First-principles data

With r2SCAN + spin-orbit coupling + Boltzmann transport with a constant relaxation time, we obtain for I (iodine) (Immm) (relaxed using the r2SCAN functional, a the shortest axis and c the longest) (remark: the same calculation in r2SCAN missed its lab check on Hall coefficients for a constant mean free path; without dispersion, so weakly bound layers or chains may lie too far apart; the lattice has imaginary phonons at 295 K in one or more functionals; a component's sign depends on the scattering that is assumed; so anisotropic that a polycrystal's value can lie far from the mean; numerically unsure, as it hardly conducts in one direction) an ordinary low-field Hall coefficient RH for B ∥ a at 295 K (negative for electrons) of 3.61 ×10⁻¹⁰ m³/C, a 295 K ordinary Hall coeff. (low field, B along b, − for electrons, + for holes) of -1.33 ×10⁻¹⁰ m³/C, a low-field ordinary RH (295 K, H ∥ c) of 0.739 ×10⁻¹⁰ m³/C and an ordinary ⟨RH⟩ (295 K, B → 0, orientation average) of 1.01 ×10⁻¹⁰ m³/C.
With HSE06, we obtain for N-decorated O vacancy near the interface of amorphous SiO2 on amorphous InGaZnO4 (interface model 2) (0.4 angstroms inside the SiO2 (amorphous) from interface 1) (remark: one site in one model; this method missed its lab check) an isotropic N-14 hyperfine coupling constant of the atom with the largest spin density, charge state 0 of 30.0 MHz.
Calculations on an O atom (bonded to 3 In; 3.42 Å from the defect) at an O vacancy holding one H (charge +1; as H on metal; the missing O was bonded to 3 In and 1 Zn; nearest metals Zn at 1.8 Å, In at 2.1 Å, In at 2.4 Å, In at 2.5 Å and Ga at 3.6 Å) in glassy InGaZnO4 with HSE06 on r2SCAN geometries (remark: such values missed their lab check; a learned potential made the glass) yield a ¹⁷O quadrupolar coupling constant C_Q of 5.05 MHz.
With a collision-limit estimate on ωB97M(2)//PBE0-D3(BJ), we obtain for the gas-phase reaction [LaPh3]2 → 2 LaPh3 (remark: not checked against measurements) an upper limit of log10 k∞ (k∞ in s⁻¹) at 200 °C of -10.4, an upper limit of log10 k∞ (k∞ in s⁻¹) at 300 °C of -4.6 and an upper limit of log10 k∞ (k∞ in s⁻¹) at 400 °C of -0.6.